crystal & space group & functional & electron effective mass [mₑ] \\
\hline
cubic SZO & Pm-3m, no. 221 & DFT-PBE & 0.51 \\